When RbCd(CO3)F (P-6c2) is calculated with r²SCAN, the rms atomic displacement of rubidium per Cartesian direction at 298 K is 0.127 Å, the rms atomic displacement of cadmium per Cartesian direction at 298 K is 0.110 Å, the rms atomic displacement of carbon per Cartesian direction at 298 K is 0.099 Å, the rms atomic displacement of oxygen per Cartesian direction at 298 K is 0.127 Å and the rms atomic displacement of fluorine per Cartesian direction at 298 K is 0.156 Å.
When arsenopyrite-type RuSSb is calculated with r²SCAN, the rms atomic displacement of ruthenium per Cartesian direction at 298 K is 0.052 Å, the rms atomic displacement of antimony per Cartesian direction at 298 K is 0.060 Å and the rms atomic displacement of sulfur per Cartesian direction at 298 K is 0.062 Å.
We ran r²SCAN on monoclinic La₂MoO₆ (P2₁/c, monoclinic) and found that its rms atomic displacement of lanthanum per Cartesian direction at 298 K is 0.094 Å, its rms atomic displacement of molybdenum per Cartesian direction at 298 K is 0.085 Å and its rms atomic displacement of oxygen per Cartesian direction at 298 K is 0.101 Å.
We ran r2SCAN+rVV10 on layered monoclinic germanium disulfide and found that its rms atomic displacement of germanium per Cartesian direction at 298 K is 0.133 Å and its rms atomic displacement of sulfur per Cartesian direction at 298 K is 0.158 Å.
When rhombohedral Hf₃N₈Sc₅ (R3̄m, rhombohedral) is calculated with r²SCAN, the rms atomic displacement of scandium per Cartesian direction at 298 K is 0.054 Å, the rms atomic displacement of hafnium per Cartesian direction at 298 K is 0.049 Å and the rms atomic displacement of nitrogen per Cartesian direction at 298 K is 0.059 Å.
We ran r²SCAN on orthorhombic lithium thiogallate and found that its rms atomic displacement of lithium per Cartesian direction at 298 K is 0.139 Å, its rms atomic displacement of gallium per Cartesian direction at 298 K is 0.098 Å and its rms atomic displacement of sulfur per Cartesian direction at 298 K is 0.104 Å.
We ran r²SCAN on cubic Lu₂MgS₄ (Fd3̄m, cubic) and found that its rms atomic displacement of lutetium per Cartesian direction at 298 K is 0.092 Å, its rms atomic displacement of magnesium per Cartesian direction at 298 K is 0.100 Å and its rms atomic displacement of sulfur per Cartesian direction at 298 K is 0.092 Å.
We ran r²SCAN on orthorhombic AuCsK₂O₂ (Pnma, orthorhombic) and found that its rms atomic displacement of cesium per Cartesian direction at 298 K is 0.157 Å, its rms atomic displacement of potassium per Cartesian direction at 298 K is 0.146 Å, its rms atomic displacement of gold per Cartesian direction at 298 K is 0.122 Å and its rms atomic displacement of oxygen per Cartesian direction at 298 K is 0.149 Å.
We ran r²SCAN on tetragonal AgNi₂S₄V (P4̄2m, tetragonal) and found that its rms atomic displacement of silver per Cartesian direction at 298 K is 0.176 Å, its rms atomic displacement of nickel per Cartesian direction at 298 K is 0.142 Å, its rms atomic displacement of vanadium per Cartesian direction at 298 K is 0.098 Å and its rms atomic displacement of sulfur per Cartesian direction at 298 K is 0.125 Å.
When hexagonal Al₃Ir (P6₃/mmc, hexagonal) is calculated with r²SCAN, the rms atomic displacement of iridium per Cartesian direction at 298 K is 0.065 Å and the rms atomic displacement of aluminum per Cartesian direction at 298 K is 0.083 Å.
We ran r2SCAN+rVV10 on Pb2Cu(OH)4Cl2 (P4mm) and found that its rms atomic displacement of lead per Cartesian direction at 298 K is 0.113 Å, its rms atomic displacement of copper per Cartesian direction at 298 K is 0.106 Å, its rms atomic displacement of oxygen per Cartesian direction at 298 K is 0.117 Å, its rms atomic displacement of hydrogen per Cartesian direction at 298 K is 0.178 Å and its rms atomic displacement of chlorine per Cartesian direction at 298 K is 0.138 Å.
When monoclinic yttrium pentaphosphide (YP₅) (P2₁/m, monoclinic) is calculated with r²SCAN, the rms atomic displacement of yttrium per Cartesian direction at 298 K is 0.080 Å and the rms atomic displacement of phosphorus per Cartesian direction at 298 K is 0.084 Å.
We ran r²SCAN on hexagonal CPbTi₂ (P6₃/mmc, hexagonal) and found that its rms atomic displacement of titanium per Cartesian direction at 298 K is 0.063 Å, its rms atomic displacement of lead per Cartesian direction at 298 K is 0.073 Å and its rms atomic displacement of carbon per Cartesian direction at 298 K is 0.068 Å.
We ran r²SCAN on orthorhombic GeOS₂Sr (P2₁2₁2₁, orthorhombic) and found that its rms atomic displacement of strontium per Cartesian direction at 298 K is 0.123 Å, its rms atomic displacement of germanium per Cartesian direction at 298 K is 0.096 Å, its rms atomic displacement of oxygen per Cartesian direction at 298 K is 0.113 Å and its rms atomic displacement of sulfur per Cartesian direction at 298 K is 0.126 Å.
When orthorhombic P₄Sr₃ (Fdd2, orthorhombic) is calculated with r2SCAN+rVV10, the rms atomic displacement of strontium per Cartesian direction at 298 K is 0.098 Å and the rms atomic displacement of phosphorus per Cartesian direction at 298 K is 0.095 Å.
When monoclinic PRu₂Sb₃ (Pm, monoclinic) is calculated with r²SCAN, the rms atomic displacement of ruthenium per Cartesian direction at 298 K is 0.057 Å, the rms atomic displacement of antimony per Cartesian direction at 298 K is 0.064 Å and the rms atomic displacement of phosphorus per Cartesian direction at 298 K is 0.067 Å.